Simulation summary

crystal; space group; method; result
PdBaP; P63/mmc, No. 194; r²SCAN; "density 6.23 g/cm³; energy above competing phases 33 meV/atom; cohesive energy 4.25 eV/atom; states at Fermi level 0.50 per eV per atom"
Ir2CuNa2S5; R3m, No. 160; r²SCAN; formation energy -0.7 eV per atom
SFMO (Sr2FeMoO6); Fm-3m, No. 225; r²SCAN; formation energy -2.6 eV per atom
Tl2Ra2O5; Cc; r²SCAN; theoretical band gap 0.9 eV
AlIr3Tm2; R-3m, No. 166; r²SCAN; formation energy -1.1 eV per atom
lithium orthosilicate (Li4SiO4); Cmcm, No. 63; r²SCAN; electronic permittivity by r2SCAN 2.61
MnSn(BO3)2; R-3; r²SCAN; formation energy -2.3 eV per atom
HgSe2; C2/m, No. 12; optB86b-vdW; "density 7.06 g/cm³; energy above competing phases 119 meV/atom"
MnVP; Pnma, No. 62; r²SCAN; "largest atomic moment 2.21 μB; magnetisation 0.00 T; size of the spin polarisation at Fermi level 0.0 %; lead of parallel spins over the best other order -71 meV per magnetic atom"
rhombohedral Bi; R-3m; r2SCAN+rVV10; net magnetic moment 0.0 μB per atom
Fe2Li5N4; I222, No. 23; r2SCAN+rVV10; theoretical least direct gap 0.51 eV
BiKCs2Cl6; P21/c, No. 14; r2SCAN+rVV10; volume 35 Å³ per atom